Simulation summary

copper tantalum sulfide (CuTaS3) [Pnma, #62] by DFT-r2SCAN -> electronic dielectric constant 10.5, ionic dielectric constant 9.56, index of refraction 3.24, optical anisotropy Δn 1.080, sub-gap reflectivity R 0.279, electronic part of the polarisability (αel) 18.1 Å³ per formula unit
barium samarium titanium oxide (BaSm2Ti3O10) [Cmcm, #63] by DFT-HSE06 -> electronic dielectric constant 4.52, index of refraction 2.13, optical anisotropy Δn 0.065, sub-gap reflectivity R 0.130, electronic part of the polarisability (αel) 26.7 Å³ per formula unit